First-principles data

ScAl₇N₈ in Cm, monoclinic, Bi replacing Sc, chemically ordered alloy
functional: DD-RSH-CAM
shortest Bi–N bond length, q = -1: 2.20 angstrom
displacement of Bi from the lattice site in charge state -1: 0.31 angstrom
shortest Bi–N bond length, q = -2: 2.22 angstrom
displacement of Bi from the lattice site in charge state -2: 0.44 angstrom